At the DFT (r2SCAN) level, ZrPd5Pt2 (Pbam) shows an absorption of a small sphere in water (400 to 700 nm) of 14 μm²/μm³ and an absorption of a small sphere in water (700 to 1350 nm) of 3.1 μm²/μm³.
According to DFT (r2SCAN), Sc3ZrAl8 (R3m, No. 160) has an absorption of a small sphere in water (400 to 700 nm) of 13 μm²/μm³ and an absorption of a small sphere in water (700 to 1350 nm) of 3.4 μm²/μm³.
According to DFT (r2SCAN), Ag4In3Sn (Pmm2) has an absorption of a small sphere in water (400 to 700 nm) of 8.8 μm²/μm³ and an absorption of a small sphere in water (700 to 1350 nm) of 2.3 μm²/μm³.
At the DFT (r2SCAN) level, Nb6ZnSn (Cmmm, No. 65) shows an absorption of a small sphere in water (400 to 700 nm) of 11 μm²/μm³ and an absorption of a small sphere in water (700 to 1350 nm) of 3.5 μm²/μm³.
According to DFT (r2SCAN), MnPd4PtP (P4/mmm, No. 123) has an absorption of a small sphere in water (400 to 700 nm) of 14 μm²/μm³ and an absorption of a small sphere in water (700 to 1350 nm) of 4.6 μm²/μm³.
According to r2SCAN+rVV10, Y4RuSe2 (Cmcm, No. 63) has an absorption of a small sphere in water (400 to 700 nm) of 19 μm²/μm³ and an absorption of a small sphere in water (700 to 1350 nm) of 8.7 μm²/μm³.
At the DFT (r2SCAN) level, CaMg5Ni2 (Immm, No. 71) shows an absorption of a small sphere in water (400 to 700 nm) of 16 μm²/μm³ and an absorption of a small sphere in water (700 to 1350 nm) of 4.7 μm²/μm³.
According to DFT (r2SCAN), MgHfZr2 (R3m, No. 160) has an absorption of a small sphere in water (400 to 700 nm) of 18 μm²/μm³ and an absorption of a small sphere in water (700 to 1350 nm) of 4.6 μm²/μm³.
At the DFT (r2SCAN) level, Ti4SiC2 (Cmcm, No. 63) shows an absorption of a small sphere in water (400 to 700 nm) of 12 μm²/μm³ and an absorption of a small sphere in water (700 to 1350 nm) of 6.4 μm²/μm³.
According to DFT (r2SCAN), Au2PdSn (P4/mmm, No. 123) has an absorption of a small sphere in water (400 to 700 nm) of 19 μm²/μm³ and an absorption of a small sphere in water (700 to 1350 nm) of 5.4 μm²/μm³.
At the DFT (r2SCAN) level, BiRh2O5 (Pnma, No. 62) shows an absorption of a small sphere in water (400 to 700 nm) of 8.7 μm²/μm³ and an absorption of a small sphere in water (700 to 1350 nm) of 8.6 μm²/μm³.
At the DFT (r2SCAN) level, ZnIn5Ga4 (C2/m, No. 12) shows an absorption of a small sphere in water (400 to 700 nm) of 3.1 μm²/μm³ and an absorption of a small sphere in water (700 to 1350 nm) of 0.83 μm²/μm³.
At the DFT (r2SCAN) level, LaYNi2Ga2 (P-3m1, No. 164) shows an absorption of a small sphere in water (400 to 700 nm) of 23 μm²/μm³ and an absorption of a small sphere in water (700 to 1350 nm) of 6.0 μm²/μm³.
According to DFT (r2SCAN), Ca3Ag8Ga3 (Immm, No. 71) has an absorption of a small sphere in water (400 to 700 nm) of 23 μm²/μm³ and an absorption of a small sphere in water (700 to 1350 nm) of 3.0 μm²/μm³.
At the r2SCAN+rVV10 level, Cr3Se4 (P-3m1, No. 164) shows an absorption of a small sphere in water (400 to 700 nm) of 14 μm²/μm³ and an absorption of a small sphere in water (700 to 1350 nm) of 6.4 μm²/μm³.
According to DFT (r2SCAN), Y2CuSi3 (Imm2, No. 44) has an absorption of a small sphere in water (400 to 700 nm) of 15 μm²/μm³ and an absorption of a small sphere in water (700 to 1350 nm) of 5.3 μm²/μm³.
At the DFT (r2SCAN) level, InIr4Se8 (F-43m) shows an absorption of a small sphere in water (400 to 700 nm) of 10 μm²/μm³ and an absorption of a small sphere in water (700 to 1350 nm) of 3.0 μm²/μm³.
At the DFT (r2SCAN) level, CaLaPd5As2 (P4/mmm, No. 123) shows an absorption of a small sphere in water (400 to 700 nm) of 21 μm²/μm³ and an absorption of a small sphere in water (700 to 1350 nm) of 5.5 μm²/μm³.
At the DFT (r2SCAN) level, HfCu2Zn (P63/mmc) shows an absorption of a small sphere in water (400 to 700 nm) of 15 μm²/μm³ and an absorption of a small sphere in water (700 to 1350 nm) of 8.1 μm²/μm³.
At the DFT (r2SCAN) level, La2Cu3Al5 (Ibam) shows an absorption of a small sphere in water (400 to 700 nm) of 15 μm²/μm³ and an absorption of a small sphere in water (700 to 1350 nm) of 7.4 μm²/μm³.
At the DFT (r2SCAN) level, Mo (Im-3m, No. 229) shows an absorption of a small sphere in water (400 to 700 nm) of 8.7 μm²/μm³ and an absorption of a small sphere in water (700 to 1350 nm) of 4.6 μm²/μm³.
At the DFT (r2SCAN) level, YPtZn (P-62m, No. 189) shows an absorption of a small sphere in water (400 to 700 nm) of 21 μm²/μm³ and an absorption of a small sphere in water (700 to 1350 nm) of 5.7 μm²/μm³.
According to DFT (r2SCAN), Ir5CuGa4 (P4/mmm) has an absorption of a small sphere in water (400 to 700 nm) of 15 μm²/μm³ and an absorption of a small sphere in water (700 to 1350 nm) of 6.1 μm²/μm³.
According to DFT (r2SCAN), CaCu2Si (Cmcm, No. 63) has an absorption of a small sphere in water (400 to 700 nm) of 22 μm²/μm³ and an absorption of a small sphere in water (700 to 1350 nm) of 9.8 μm²/μm³.